Simulation summary

[r2SCAN+DMFT at 600 K with a fixed double counting] Ca2LuY2Co5C5 (P-4m2), double counting: fixed, bands: r2scan, kelvin: 600: magnetic ions' share of the states at the poorer edge of the gap by DMFT, taken as 0 if there is no gap or a wide band sets it = 0.00 %
[PBEsol+DMFT at 600 K] LiTi2VN4 (R-3m), double counting: following, kelvin: 600: magnetic ions' share of the states at the poorer edge of the gap by DMFT, taken as 0 if there is no gap or a wide band sets it = 0.00 %